Calculated properties

revTPSS run on cubic Pt6 Sn1 Zn1 [Fm-3m, no. 225] (remark: doubtful: it includes the strain energy of another functional's geometry) finished: formation energy = -0.4 eV/atom
DFT-PBE run on tetragonal Al1 Co1 Cu1 Ti1 [P4mm, no. 99] finished: formation energy = -0.4 eV/atom
DFT-PBEsol run on NaGe3 [Pm-3m] finished: formation energy = 0.1 eV/atom
PET-OMAD-S (machine-learned potential) run on orthorhombic Al1 Ga1 In1 Sb3 [Imm2, no. 44] finished: formation energy = -0.1 eV/atom
DFT-PBEsol run on rhombohedral C1 Ti1 Zr1 [R3m, no. 160] finished: formation energy = -0.7 eV/atom
MACE-MPA-0 (machine-learned potential) run on orthorhombic N4 Nb1 Ti3 [Cmmm, no. 65] finished: formation energy = -1.6 eV/atom
PBEsol+D3 run on tetragonal Hg1 S1 Se2 Zn2 [I-4m2, no. 119] finished: formation energy = -0.5 eV/atom
DFT-PBEsol run on Mg1 O1 finished: formation energy = -2.8 eV/atom [measured: formation enthalpy = -601.49 kJ/mol, or -3.117 eV/atom (periclase, 298 K, calorimetry)]